First-principles data

Calculations on monoclinic Bi2ZnPtO6 (#14) with r²SCAN yield an energy of formation of -1.15 eV/atom. With r²SCAN, we obtain for triclinic Pd2OF2 (#1) a mean electron mass of 2.30 m_e. Calculations on monoclinic SrAcTcN4 (#11) with r²SCAN yield an electrons per atom (filled shells, Ac 6d) of 1.3, a band centre from the valence band top (filled shells, Ac 6d) of -2.19 eV, an electrons per atom (filled shells, Ac 5f) of 0.4, a band centre from the valence band top (filled shells, Ac 5f) of -1.60 eV, an electrons per atom (filled shells, Tc 4d) of 4.6 and a band centre from the valence band top (filled shells, Tc 4d) of -3.95 eV. Calculations on monoclinic C6H4N2O (#14) with r2SCAN+rVV10 yield a mean Bader basin volume (C) of 10.1 Å³, a mean Bader basin volume (H) of 5.4 Å³, a mean Bader basin volume (O) of 17.1 Å³ and a mean Bader basin volume (N) of 15.2 Å³. Calculations on C26H28Cl2CuN4O8 (P-1) with r2SCAN+rVV10 yield a mean Bader basin volume (N) of 10.8 Å³, a mean Bader basin volume (H) of 5.5 Å³, a mean Bader basin volume (Cu) of 12.1 Å³, a mean Bader basin volume (C) of 8.5 Å³, a mean Bader basin volume (O) of 16.0 Å³ and a mean Bader basin volume (Cl) of 33.8 Å³. With r²SCAN, we obtain for monoclinic Sr3Pt4Ge2 (#12) a field gradient Vzz (Ge) of 7.53 ×10²¹ V/m², a field gradient's asymmetry (Ge) of 0.10, a quadrupole coupling size (Ge) of 35.7 MHz and a highest NQR line (Ge) of 5.95 MHz. With r²SCAN, we obtain for trigonal AgHgRhF6 (#163) an electrons per atom (filled shells, Ag 4d) of 9.9, a band centre from the valence band top (filled shells, Ag 4d) of -1.11 eV, an electrons per atom (filled shells, Hg 5d) of 9.9, a band centre from the valence band top (filled shells, Hg 5d) of -5.56 eV, an electrons per atom (filled shells, Rh 4d) of 7.0 and a band centre from the valence band top (filled shells, Rh 4d) of -2.04 eV. Calculations on triclinic C16H28Cl2Pt (#2) with r2SCAN+rVV10 yield an electron density of states mass of 12 m_e, an effective density of conduction states at 300 K of 1.1e+21 per cm³, a distance to the next conduction band of 0.05 eV, a hole mass of 24 m_e, a hole density of states mass of 15 m_e and an effective density of valence states at 300 K of 1.5e+21 per cm³. Calculations on trigonal FeCrIrO6 (#163) with r2SCAN+U yield a field gradient Vzz (Fe) of -0.07 ×10²¹ V/m², a field gradient's asymmetry (Fe) of 0.00, a field gradient Vzz (Cr) of 0.79 ×10²¹ V/m², a field gradient's asymmetry (Cr) of 0.00, a quadrupole coupling size (Cr) of 2.86 MHz and a highest NQR line (Cr) of 1.43 MHz. Calculations on tetragonal Sc4Au5Zn (#123) with r²SCAN yield an interband ε2 (0.5 eV) of 104, an interband ε2 (0.75 eV) of 35, an interband ε2 (1 eV) of 18, an interband ε2 (1.25 eV) of 14, an interband ε2 (1.5 eV) of 12 and an interband ε2 (2 eV) of 11. With r²SCAN, we obtain for ZrTiCSe (P-3m1) an absorption of a small sphere in water (400 to 700 nm) of 18 μm²/μm³ and an absorption of a small sphere in water (700 to 1350 nm) of 6.3 μm²/μm³. With r2SCAN+rVV10, we obtain for triclinic AgBr2Cl5 (#1) a mean electron mass of 0.93 m_e. Calculations on orthorhombic Cs2UAs2O9 (#59) with r²SCAN yield a hole mass (along b) of 8.2 m_e, a hole mass (along a) of 17 m_e and a hole mass (along c) of 20 m_e. Calculations on triclinic SrGa2(P2O7)2 (#2) with r²SCAN yield an elastic constant (C45) of 7.0 GPa, an elastic constant (C46) of 4.6 GPa and an elastic constant (C56) of 4.6 GPa. With r²SCAN, we obtain for LaMgRhIn3 (Pmma) a states at the Fermi level of 0.41 per eV per atom. Calculations on triclinic C8H6BCl2N (#2) with r2SCAN+rVV10 yield a nearest neighbours (C–H) of 1.08 Å, a nearest neighbours (C–C) of 1.36 Å, a nearest neighbours (C–N) of 1.38 Å, a nearest neighbours (B–N) of 1.47 Å and a nearest neighbours (C–Cl) of 1.75 Å. With r2SCAN+rVV10 shifted to the HSE06 gap, we obtain for monoclinic KCaGeBr5 (#15) a refractive index at 589 nm (at 19° from c) of 1.92, a refractive index at 589 nm (along b) of 1.92 and a refractive index at 589 nm (at 43° from a) of 2.03. With r2SCAN+U, we obtain for monoclinic Ra2CeNbO6 (#12) an energy of formation of -3.35 eV/atom. Calculations on monoclinic Li4RhOsO6 (#5) with r²SCAN yield a mean Bader charge (Li) of 0.91 e, a mean Bader charge (Rh) of 1.31 e, a mean Bader charge (Os) of 2.25 e and a mean Bader charge (O) of -1.20 e. With r²SCAN, we obtain for hexagonal Sc3PdCu2In3 (#189) a reflectance (450 nm) of 41 %, a reflectance (550 nm) of 59 %, a reflectance (633 nm) of 53 % and a reflectance (650 nm) of 54 %. Calculations on monoclinic RbLiLaBr5 (#15) with r2SCAN+rVV10 yield a hole mass (at 11° from a) of 5.7 m_e, a hole mass (along b) of 5.7 m_e and a hole mass (at 11° from the normal to the ab plane) of 7.9 m_e. With r2SCAN+rVV10, we obtain for monoclinic C2H10AlB5N2O10 (#7) a field gradient Vzz (Al) of 1.69 ×10²¹ V/m², a field gradient's asymmetry (Al) of 0.17, a quadrupole coupling size (Al) of 5.98 MHz and a highest NQR line (Al) of 1.78 MHz. Calculations on rhombohedral Rb2NiNp3O12 (#166) with r²SCAN yield a net moment of 0.17 μB/atom. Calculations on CaSc2Au4Zn (R-3m) with r²SCAN (remark: metallic, and in good metals electrons carry most of the heat) yield a bulk over shear modulus of 4.11, a longitudinal sound speed of 2.75 km/s, a transverse sound speed of 1.18 km/s, a mean sound speed of 1.33 km/s, a Debye temperature of 147 K and a minimum lattice thermal conductivity of 0.39 W/(m K).